DFT results

With HSE06+D3, we obtain for monoclinic HfPt2S2Se4 (space group C2/m, No. 12) a lattice parameter along the a axis of 13.81 Å, a unit cell dimension b of 3.660 Å, a unit-cell edge length c of 8.193 Å, a density ρ of 7.911 g/cm³, an average nearest-neighbour interatomic distance of 2.470 Å and a lattice parameter β (conventional cell) of 105.9 degrees.
Calculations on a Nb-for-vanadium substitution (Nb(V)) in hexagonal ScV2B6 (space group P6/mmm, No. 191) (sublattice concentration 1/12) with r²SCAN yield a lattice parameter along the a axis of 5.250 Å, a unit-cell edge length c of 3.202 Å, an avg. dopant–NN distance (12 neighbors) of 2.398 Å and an atomic volume change ΔΩ/Ω_0 of 1.062 %.
Calculations on a Hg-for-Zn substitution (HgZn) (site 3 of 6) in trigonal Mg2Zn6S5Se3 (space group P3m1, No. 156) (sublattice concentration 1/18) with r²SCAN yield a lattice parameter along the a axis of 3.944 Å, a unit-cell edge length c of 25.85 Å, an avg. dopant–NN distance (4 neighbors) of 2.583 Å and an atomic volume change ΔΩ/Ω_0 of 1.151 %.
With r²SCAN, we obtain for a Sn-for-Si substitution (SnSi) (4-fold site) in rhombohedral CoPdGe2Si2 (space group R3m, No. 160) (sublattice concentration 1/8) a lattice parameter along the a axis of 3.917 Å, a unit-cell edge length c of 21.14 Å, an avg. dopant–NN distance (4 neighbors) of 2.607 Å and an atomic volume change ΔΩ/Ω_0 of 3.074 %.
Calculations on a Pd-for-Au substitution (PdAu) in tetragonal Zr2AuAl2 (space group P4/mbm, No. 127) (sublattice concentration 1/8) with r²SCAN yield a lattice parameter along the a axis of 6.584 Å, a unit-cell edge length c of 4.324 Å, an avg. dopant–NN distance (4 neighbors) of 2.496 Å and an atomic volume change ΔΩ/Ω_0 of -0.235 %.
Calculations on trigonal Ta10Ga6N (space group P-31m, No. 162) with r²SCAN yield a lattice parameter along the a axis of 7.678 Å and a unit-cell edge length c of 5.232 Å.
With r²SCAN, we obtain for Sc substituting for Co in CoSn2 (space group I4/mcm) (1 in 8) a lattice parameter along the a axis of 6.417 Å, a unit-cell edge length c of 5.504 Å, an avg. dopant–NN distance (10 neighbors) of 2.866 Å and an atomic volume change ΔΩ/Ω_0 of 4.851 %.
Calculations on an As-for-S substitution (AsS) (next to 3 Mg and 3 Pb) in monoclinic Mg2Pb3S3Se2 (space group C2/m, No. 12) (sublattice concentration 1/9) with r²SCAN yield a lattice parameter along the a axis of 7.025 Å, a unit cell dimension b of 4.052 Å, a unit-cell edge length c of 17.11 Å, an avg. dopant–NN distance (6 neighbors) of 2.848 Å and an atomic volume change ΔΩ/Ω_0 of 0.164 %.
Calculations on monoclinic PtSeTe (space group C2/m, No. 12) with r²SCAN+D3(BJ) yield a lattice parameter along the a axis of 12.50 Å, a unit cell dimension b of 3.891 Å and a unit-cell edge length c of 12.42 Å.
Calculations on an Ag-for-Mg substitution (AgMg) in half-Heusler MgCuSb (space group F-43m, No. 216) (doped with 25% silver) with r²SCAN yield a lattice parameter along the a axis of 6.180 Å, an avg. dopant–NN distance (4 neighbors) of 2.676 Å and an atomic volume change ΔΩ/Ω_0 of -0.296 %.
With r²SCAN, we obtain for a W-for-Ca substitution (WCa) in hexagonal CaYPd4In2 (space group P-6m2, No. 187) (sublattice concentration 1/4) a lattice parameter along the a axis of 4.563 Å, a unit-cell edge length c of 8.801 Å, an avg. dopant–NN distance (8 neighbors) of 2.833 Å and an atomic volume change ΔΩ/Ω_0 of -2.982 %.
Calculations on monoclinic Cs2TaBr2I4 (space group C2/m, No. 12) with PBEsol yield a lattice parameter along the a axis of 10.91 Å, a unit cell dimension b of 11.30 Å, a unit-cell edge length c of 7.851 Å, a density ρ of 5.316 g/cm³, an average nearest-neighbour interatomic distance of 2.952 Å and a lattice parameter β (conventional cell) of 134.0 degrees.